{"compound": "non-crystalline SiO2 with 4.1 surface OH groups per square nanometer", "system": "reaction Mo(cht)(CO)3 → Mo(cht)(CO)2* + CO (Mo(cht)(CO)3 = tricarbonyl(cycloheptatriene)molybdenum) at a full inhibitor layer of bis(dimethylamino)dimethylsilane (bound by SiMe2(NMe2)2 + H* → SiC4H12N* + C2H7N; 2.1 per nm²), less one molecule per cell,, 1.45 nm² cell, gas at 10 Pa", "method": "transition-state theory on optB88-vdW//r2SCAN+rVV10", "remark": "not checked against measurements; a lower path may exist; an unconfirmed saddle; one patch of a glass that a learned potential made; the reference layer relaxed to a lower form; the slab has a lower form; with estimated vibrations", "Arrhenius activation energy of the reaction from the adsorbed state (250 °C) [eV]": 1.75, "log10 of the rate constant of the reaction from the adsorbed state in s⁻¹ (250 °C)": -4.0, "log10 of the reverse rate constant in s⁻¹ (250 °C)": 9.8, "log10 of the reaction probability per collision (250 °C)": -14.0}
{"compound": "gas-phase DEA reaction e⁻ + LaO → La + O⁻", "method": "B2GP-PLYP-D3(BJ)//ωB97X-D3(BJ)", "remark": "not checked against measurements; includes a large, rough spin-orbit shift; spin-contaminated; an atom's spin-orbit lowering may be too small", "thermochemical threshold energy at 0 K [eV]": 6.47}
{"compound": "gas-phase dissociative electron attachment e⁻ + SiH3(OEt) → SiH2(OEt) + H⁻", "method": "PBE0-D3(BJ)//ωB97X-D3(BJ)", "remark": "not checked against measurements", "thermochemical threshold energy at 0 K [eV]": 3.13}
{"compound": "layered hexagonal (held flat) AlN with B on 16.7% of the cation sites", "system": "clamped to the wurtzite phase's (0001) plane at 0% biaxial strain, one quasi-random Al40B8N48 cell", "method": "r2SCAN+rVV10", "mean Bader charge of Al [e]": 2.51, "mean Bader charge of B [e]": 2.28, "mean Bader charge of N [e]": -2.48}